When Ni₅InAl₂(114) surface in I4/mmm, #139 (no spin) is calculated with DFT-r2SCAN, the E_surf is 1.6 J m-2.